{"formula": "gas-phase ligand exchange Hf(N(CH3)2)3Cp + Si2H6 → HfH(N(CH3)2)2Cp + CH3N(CH3)SiH2SiH3", "xc": "transition-state theory with Eckart tunneling on ωB97M-V//ωB97X-D3(BJ)", "remark": "not checked against measurements", "log10 of the reaction probability per collision (100 °C, high-pressure limit)": -10.8, "log10 of the reaction probability per collision (200 °C, high-pressure limit)": -10.0, "log10 of the reaction probability per collision (300 °C, high-pressure limit)": -9.4, "log10 of the reaction probability per collision (400 °C, high-pressure limit)": -9.0}
{"formula": "Ag-doped Σ9 (221)[1-10] symmetric tilt grain boundary in fcc Rh", "case": "Rh-site substitution, solute areal density 4.62 nm⁻²", "xc": "PBEsol + Landauer transport", "remark": "the same calculation in r2SCAN missed its lab check on pure metals' clean boundaries; may not be converged", "specific resistance added to the clean boundary's [fΩ m²]": 0.144, "specific resistance [fΩ m²]": 0.551, "mean electron reflection probability [%]": 55.3, "Landauer conductance per area [×10¹⁵ S/m²]": 1.003}
{"formula": "the reaction CH3OH* → CH3* + OH* on Mo(110) precovered with 6.2 I per nm²", "case": "1.12 nm² cell", "xc": "r2SCAN+rVV10//rev-vdW-DF2", "remark": "the same calculation in rev-vdW-DF2 missed its lab check on clean surfaces' barriers; only an estimate, as no saddle converged", "activation barrier from the adsorbed reactant [eV]": 1.07, "reverse activation barrier from the separately adsorbed products [eV]": 2.40, "energy of the transition state relative to the gas-phase reactant [eV]": 0.46, "energy of the transition state less that on the clean surface, both relative to the gas [eV]": 0.28}
{"formula": "TaB2", "sg": "P6/mmm", "case": "Ge migration by the vacancy mechanism, on Ta's site, paired with a vacancy of Ta", "xc": "r²SCAN", "Bader charge of Ge (in the lowest state) [e]": 0.66, "magnetic moment of Ge (in the lowest state) [μB]": 0, "relaxation volume (in the lowest state) [Å³]": -0.7, "shortest Ge-B distance (in the lowest state) [Å]": 2.18}